Crystal  Space group  Case  Theory  Remark  Surface energy γ [J m⁻²]  experiment
MgBe$_{25}$Te$_{26}$  P3  (12$\bar{3}$0) surface  r2SCAN meta-GGA  -  0.39  -
Zn4Ga5Al3O16  R3m  (10-14) surface  r2SCAN meta-GGA  -  1.41  -
bixbyite-type aluminium oxide  -  (111) surface  r2SCAN meta-GGA  -  1.24  Al2O3 (phase not stated): mean surface energy 0.9 J/m²
HgCd$_2$SeS$_2$  Cmc2$_1$  (110) surface  r2SCAN+rVV10  -  0.40  -
CsPbBi  C222$_1$  (111) surface  r2SCAN meta-GGA  -  0.18  -
orthorhombic Y$_2$TiO$_5$  -  (110) surface  r2SCAN meta-GGA  -  1.07  -
ordered In$_{0.5}$Ga$_{0.5}$S  R3m  (0001) surface  r2SCAN+rVV10  -  0.13  -
ε-Ag$_3$Sn  Pmmn  (001) surface, different surface termination  r2SCAN meta-GGA  -  0.68  -
BeAlRhSe$_4$  Imma  (211) surface  r2SCAN meta-GGA  -  0.69  -
Cd$_2$PCl  I$\bar{4}$2d  (102) surface  r2SCAN meta-GGA  -  0.42  -
Be8Si3  Ibam  (121) surface  r2SCAN meta-GGA  -  0.37  -
ScAlBr$_6$  R3  (0001) surface  r2SCAN+rVV10  -  0.10  -
ordered Ge$_{0.5}$Si$_{0.5}$B$_{19}$As$_{19}$  P3  (01$\bar{1}$1) surface  r2SCAN meta-GGA  may be polar  1.73  -
defect chalcopyrite CdGa2Te4  I-4  (103) surface  r2SCAN+rVV10  -  0.51  -
Tc5Si3  P4/mmm  (103) surface  r2SCAN meta-GGA  -  2.37  -
ScIrTe  Pnma  (210) surface  r2SCAN+rVV10  -  0.96  -